HSE06 on r²SCAN geometries (VASP) run on SiC (F-43m), substitutional Hf on the Si site at the (111) intrinsic stacking fault, q = 0 (remark: not checked against measurements) finished: segregation energy (on the site nearest the fault plane, negative if bound) = -0.212 eV, segregation energy (on the lowest site near the fault, negative if bound) = -0.214 eV
r2SCAN run on Ru (P63/mmc), Ag_Ru at the unstable stacking fault along the 1/3[1-100] slip path on (0001) (remark: not checked against measurements; the reference site may not be converged) finished: segregation energy (on the site nearest the fault plane, negative if bound) = -0.744 eV, change in the fault energy per 1% of sites (estimated for a dilute random solution) = -31.3 mJ/m²
r2SCAN run on GaN (F-43m), As on Ga's site at the intrinsic stacking fault on (111), charge 0 (remark: not checked against measurements; a lower structure may be missing) finished: segregation energy (on the site nearest the fault plane, negative if bound) = -0.130 eV, segregation energy (on the lowest site near the fault, negative if bound) = -0.156 eV, change in the fault energy per 1% of sites (estimated for a dilute random solution) = -9.4 mJ/m²
r2SCAN run on Cu (Fm-3m), Co_Cu at the (111) CTB (remark: not checked against measurements; an electronic state is unsure) finished: segregation energy (on the site nearest the fault plane, negative if bound) = 0.111 eV, segregation energy (on the lowest site near the fault, negative if bound) = 0.000 eV